r2SCAN+U+rVV10 predicts that TiSbO2 in Cmc21 has a volume per atom of 15.1 Å^3/atom.
r2SCAN+U gives MgHgNi2O4 in P-3m1 a volume per atom of 10.9 Å^3/atom.
r2SCAN gives Ga5Ge3 in P-43m a volume per atom of 23.9 Å^3/atom.
r2SCAN predicts that VAl in Cmmm has a volume per atom of 14.5 Å^3/atom.
r2SCAN+D4 predicts that Ge2Sb4Se3 in R-3m has a volume per atom of 27.9 Å^3/atom.
r2SCAN+rVV10 predicts that BiNbO3 in P21/c has a volume per atom of 15.7 Å^3/atom.
r2SCAN predicts that Mo2MnB2 in P4/mbm has a volume per atom of 10.7 Å^3/atom.
r2SCAN gives Mn3FeGe3 in Cmc21 a volume per atom of 15.0 Å^3/atom.